DFT results

r²SCAN predicts that O vacancy with 2 added H atoms near the amorphous La₂O₃/amorphous SiO₂ interface (6.0 Å into the amorphous SiO2 from interface 1) (remark: one site in one model; the passivant doesn't stay bonded at the defect; includes a wider rearrangement of the stack; an unsure charge correction; not checked against measurements) has a binding energy of 2 H atoms relative to separate interstitials 3.5 Å into amorphous SiO₂ (positive if bound), Fermi level at the amorphous La₂O₃ valence-band edge of -1.94 eV.